[r2SCAN meta-GGA] Zr2IrP (P21/m), (010) surface, 5.7 Å film: mean distance to the closest neighbouring atom = 2.550 Å, extent of the slab's atomic coordinates along the surface normal = 3.857 Å, shortest nearest-neighbor distance = 2.471 Å
[r2SCAN meta-GGA] Mo6V (No. 166), (10-11) slab, t_film = 3.7 Å: mean distance to the closest neighbouring atom = 2.419 Å, extent of the slab's atomic coordinates along the surface normal = 2.622 Å, shortest nearest-neighbor distance = 2.288 Å
[r2SCAN meta-GGA] WTa2O6 (No. 136), (001) slab, t_film = 16.9 Å: mean distance to the closest neighbouring atom = 1.972 Å, extent of the slab's atomic coordinates along the surface normal = 15.28 Å, shortest nearest-neighbor distance = 1.914 Å
[HSE06 hybrid DFT] CuScOS (No. 129), (100) slab, t_film = 14.4 Å: mean distance to the closest neighbouring atom = 2.139 Å, extent of the slab's atomic coordinates along the surface normal = 13.22 Å, shortest nearest-neighbor distance = 1.963 Å
[DFT (PBEsol)] Mn2Ge (No. 139), (001) slab, t_film = 18.4 Å: mean distance to the closest neighbouring atom = 2.450 Å, extent of the slab's atomic coordinates along the surface normal = 15.81 Å, shortest nearest-neighbor distance = 2.421 Å
[r2SCAN meta-GGA] Zn4Ag3Rh (No. 123), (110) slab, t_film = 8.6 Å: mean distance to the closest neighbouring atom = 2.633 Å, extent of the slab's atomic coordinates along the surface normal = 6.634 Å, shortest nearest-neighbor distance = 2.502 Å
[r2SCAN meta-GGA] In3AlN2As2 (Cm), (010) surface, 5.5 Å film: mean distance to the closest neighbouring atom = 2.139 Å, extent of the slab's atomic coordinates along the surface normal = 4.843 Å, shortest nearest-neighbor distance = 1.828 Å
[r2SCAN meta-GGA] Ag2YbSi2 (No. 139), (100) slab, t_film = 4.1 Å: mean distance to the closest neighbouring atom = 2.527 Å, extent of the slab's atomic coordinates along the surface normal = 2.086 Å, shortest nearest-neighbor distance = 2.314 Å